DFT results

SevenNet-0 (machine-learned potential) gives CoFeNi₆ (space group Cmmm) a Hill-averaged shear modulus G_H of 63.32 GPa and a Young's modulus E in the Hill approximation of 170.8 GPa.
r2SCAN+rVV10 gives WVS2Se2 (space group P3m1) a magnetization M of 0.16 μ_B/atom.